Calculated properties

Ag<sub>2</sub>MgSnSe<sub>4</sub> in I-4, Sn-site vacancy, Δμ at the growth limit of lowest defect ΔH<sub>f</sub>; r2SCAN+rVV10 with HSE06 band edges (remark: further charges may be stable); E<sub>f</sub>(q = +2, E<sub>F</sub> = E<sub>VBM</sub>) 1.77 eV; E<sub>f</sub>(q = +1, E<sub>F</sub> = E<sub>VBM</sub>) 2.13 eV; E<sub>f</sub>(q = 0, E<sub>F</sub> = E<sub>VBM</sub>) 2.99 eV; E<sub>f</sub>(q = -1, E<sub>F</sub> = E<sub>VBM</sub>) 3.81 eV; E<sub>f</sub>(q = -2, E<sub>F</sub> = E<sub>VBM</sub>) 5.13 eV; E<sub>f</sub>(q = -3, E<sub>F</sub> = E<sub>VBM</sub>) 6.71 eV
2H-CuFeO<sub>2</sub>(11-20) in P6<sub>3</sub>/mmc, top layer CuFeO<sub>2</sub>, then CuFeO<sub>2</sub>, from the bulk band edges; HSE06 hybrid DFT; ionization potential 5.30 eV
ThPtGa in P-62m, dilute Al solute; r2SCAN meta-GGA (remark: it replaces Ga; with a chemical potential of -0.79 eV for the replaced atom); E<sub>sol</sub> relative to the pure solute element -0.87 eV
Gd<sub>4</sub>Mo<sub>4</sub>O<sub>11</sub>(1 1 0) in Pbam, top layer 2 Mo, then Mo<sub>2</sub>O<sub>2</sub>; r2SCAN+U; avg. surface energy γ<sub>s</sub> 1.59 J/m²; filled surface-state position with respect to the VB maximum 0.59 eV; lowest empty surface level below the bottom of the conduction band 0.30 eV; mean tensile surface stress averaged over in-plane directions 0.4 N/m
rhombohedral K<sub>2</sub>Sn<sub>2</sub>O<sub>3</sub>(01-15), top layer half a plane of KO, then Sn, from the bulk band edges; r2SCAN meta-GGA; ionization potential 3.33 eV
CaRhSn<sub>2</sub>(0 1 0) in Cmcm, top layer Ca, then 2 Sn; r2SCAN meta-GGA; direction-averaged surface stress (tensile positive) 0.7 N/m
ZnGaAsS in R3m, C on As's site, in the growth that favours it most; r2SCAN with HSE06 band edges; E<sub>f</sub>(q = 0, E<sub>F</sub> = E<sub>VBM</sub>) 2.18 eV; E<sub>f</sub>(q = -1, E<sub>F</sub> = E<sub>VBM</sub>) 2.22 eV
MgSO4 in Cmcm, (110) surface, ending in half a plane of Mg over O, from the bulk band edges; HSE06 hybrid DFT; ionization potential 8.46 eV
Zr<sub>3</sub>CN<sub>2</sub> in Immm, neutral Zr-site vacancy, lattice site 2a (0 0 0), μ_Zr at the Zr-rich limit; r2SCAN meta-GGA; E<sub>form</sub> 4.37 eV
TeO<sub>2</sub>(1 0 0) in C2/c, top layer O, then Te; r2SCAN+rVV10; lowest empty surface level below the bottom of the conduction band 0.10 eV; direction-averaged surface stress (tensile positive) 0.0 N/m
Zn<sub>3</sub>BeTe<sub>4</sub> in P-43m, Be-site vacancy; r2SCAN+rVV10 with HSE06 band edges (remark: further charges may be stable); (2-/-) defect level above the top of the valence band 0.58 eV; (2-/-) defect level below the bottom of the conduction band 2.20 eV
LaNiPtGa2 in P4/nmm, (100) surface, ending in LaNiPtGa2 over LaNiPtGa2; r2SCAN meta-GGA; work function 3.97 eV
NdP<sub>3</sub>O<sub>9</sub>(1 1 0) in C222<sub>1</sub>, top layer NdO, then 2 O, from the bulk band edges; HSE06 hybrid DFT (remark: 4f levels left out); CBM depth below vacuum 0.28 eV
K<sub>2</sub>VO<sub>2</sub>F<sub>3</sub>(1 0 0) in Pnma, top layer 2 O, then K, F, V and KF; r2SCAN meta-GGA; calculated band gap energy at the crystal face 2.91 eV
BaTiF6 in R-3m, O on F's site; r2SCAN with HSE06 band edges; unpaired electron count at charge +3 0.00; unpaired electron count at charge +2 1; unpaired electron count at charge +1 0.00; unpaired electron count at charge 0 1; unpaired electron count at charge -1 0.00
In<sub>3</sub>AlSb<sub>4</sub> in I-42m, substitutional Mg on the In site, 2a position (0, 0, 0), optimal growth conditions for forming this defect; r2SCAN+rVV10 with HSE06 band edges; E<sub>f</sub>(q = 0, E<sub>F</sub> = E<sub>VBM</sub>) 0.64 eV; E<sub>f</sub>(q = -1, E<sub>F</sub> = E<sub>VBM</sub>) 0.65 eV
C40 CrSi<sub>2</sub>(10-11), top layer 2 Si, then Si and, on the other side, top layer Si, then CrSi; r2SCAN meta-GGA; avg. surface energy γ<sub>s</sub> 2.36 J/m²; mean tensile surface stress averaged over in-plane directions 2.8 N/m
CuBSe2 in Pna21, Br on Se's site, site 4a at 0.06 0.6 0.66; r2SCAN with HSE06 band edges; zero-phonon line energy E<sub>ZPL</sub> for capture of a hole by the defect with charge 0 1.36 eV; d<sub>FC</sub> (hole capture, initial charge state 0) 0.15 eV; average phonon energy ⟨ħω⟩ for hole trapping at a defect of charge 0 39 meV; lower bound on the electron–phonon coupling strength (Huang–Rhys S) for hole capture at defect charge 0 3.8; classical hole capture barrier from the configuration coordinate diagram (initial charge 0) 2.49 eV; free-to-bound emission peak (radiative hole capture, initial q = 0) 1.21 eV
CuCoF<sub>6</sub> in P-1; r2SCAN+U; formation energy -1.90 eV/atom
NpPd<sub>2</sub>Si<sub>2</sub>(1 0 3) in I4/mmm, top layer Pd, then Si; r2SCAN meta-GGA; outward shift δz of outer Pd atoms with respect to mid-slab -0.27 angstrom
SrCaCoF<sub>7</sub>(1 0 0) in Pnma, top layer F, then CaF<sub>4</sub>; r2SCAN+U; surface energy per unit area 0.61 J/m²
Ir2Al5 in P63/mmc, (10-10) surface, ending in half a plane of Al over Al; r2SCAN meta-GGA; surface energy per unit area 1.56 J/m²
Ba<sub>6</sub>ZrS<sub>8</sub>(1 0 0) in Fm-3m, top layer S, then Ba<sub>4</sub>S<sub>2</sub>, from the bulk band edges; HSE06 hybrid DFT; CBM depth below vacuum 1.70 eV
Sr<sub>0.905</sub>Ba<sub>0.095</sub>TiO<sub>3</sub> in Pm-3m, disordered solid solution; r2SCAN meta-GGA; average first-neighbour Sr–O interatomic distance 2.77 angstrom; average first-neighbour Ba–O interatomic distance 2.81 angstrom